First-principles data

## Cu2BeSnSe4 (space group I-4), interstitial H
r²SCAN with HSE06 band edges results
zero-phonon transition energy for hole capture by the q = -1 defect: 0.83 eV
lattice relaxation energy for hole capture by the -1 charge state: 0.15 eV
⟨ħω⟩ (h⁺ capture, initial q = -1): 22 meV
lower bound to the Huang-Rhys S factor for hole capture at a centre in charge state -1: 6.9
classical barrier ΔEb for non-radiative hole capture in the -1 charge state: 0.74 eV
PL peak position for radiative hole capture by the -1 charge state: 0.68 eV

## Al2SnTe (space group I-42d), (101) surface, ending in half a plane of Al over Te, from the bulk band edges
hybrid DFT (HSE06) results
IP: 5.23 eV

## hexagonal Sr₃Ta₆Si₄O₂₆ (space group P6̄2m), point defect Sm_Sr
hybrid DFT (HSE06) results
remark: 4f levels left out
(+1/0) level relative to the valence band maximum: 4.71 eV
(+1/0) level's depth below the conduction band minimum: 0.00 eV

## CuIn2PSe2 (space group I-4m2), (001) surface, ending in half a plane of Cu over Se, from the bulk band edges
r²SCAN+rVV10 results
EA: 4.84 eV

## L10 MnGa (space group P4/mmm), dilute Cu dopant
DFT (r2SCAN) results
remark: it replaces Mn; with a chemical potential of -0.4 eV for the replaced atom
ΔH_sol (elemental solute reference): 0.09 eV

## w-aluminum nitride, (Ti_Al + Be_Al) complex
DFT (r2SCAN) results
binding energy (Be_Al× + Ti_Al• ⇌ (Be_Al–Ti_Al)•, energy released on pairing): 0.09 eV
binding energy (Be_Al′ + Ti_Al• ⇌ (Be_Al–Ti_Al)×, energy released on pairing): 0.69 eV
binding energy (Be_Al′ + Ti_Al× ⇌ (Be_Al–Ti_Al)′, energy released on pairing): 0.20 eV
binding energy (Be_Al′ + Ti_Al′ ⇌ (Be_Al–Ti_Al)′′, energy released on pairing): -0.42 eV

## gamma-SeO2 (space group Pmc21), (010) surface, ending in O over SeO (out of SeO3), 2 O (out of SeO3), Se, O, Se, 2 O and SeO
r²SCAN+rVV10 results
surface energy γ: 0.54 J m⁻²

## rhombohedral B₁₃C₂ (space group R3̄m), dilute Nb dopant
DFT (r2SCAN) results
remark: it replaces C
E_sol at the solubility limit: 0.28 eV
solute relaxation volume: 4.5 Å³ per solute atom